{"formula": "Ge2Sn3Si2C", "sg": "Amm2", "xc": "PBEsol", "formation energy from the elements [eV per atom]": 0.49}
{"formula": "Zn6S5O", "sg": "Pm", "xc": "SOGGA", "cell volume per atom [Å³/atom]": 17.7}
{"formula": "Ti3W3Si4", "sg": "Amm2", "xc": "PET-OMAD-S (machine-learned potential)", "formation energy from the elements [eV per atom]": -0.60}
{"formula": "AlInScZr", "sg": "I4/mmm", "xc": "PBEsol", "DOS within ~0.4 eV of E_F [states/eV per atom]": 0.801, "G_Hill [GPa]": 51.08, "E_Hill [GPa]": 129.3, "frequency of the highest optical mode at Γ in the computed cell [1/cm]": 300.3, "mixing energy relative to Zr2InAl and Sc2InAl in the P4/mmm structure [meV atom⁻¹]": 19.74, "Poisson's ratio (Voigt–Reuss–Hill average)": 0.266}
{"formula": "TaNbPt2Zn8", "sg": "C2/m", "xc": "PBEsol", "cell volume per atom [Å³/atom]": 14.5}
{"formula": "Sc4Se3STe2", "sg": "C2", "xc": "HISS", "remark": "without LO-TO splitting", "highest-frequency Γ mode without LO–TO splitting [1/cm]": 305}
{"formula": "RuV5", "sg": "Cmmm", "xc": "PBEsol", "remark": "without LO-TO splitting", "highest-frequency Γ mode without LO–TO splitting [1/cm]": 310}
{"formula": "Al2In3P2Sb3", "sg": "R3m", "case": "+3% axial strain in the [1-100] direction", "xc": "PET-OMat-S (machine-learned potential)", "cell volume per atom [Å³/atom]": 30.0}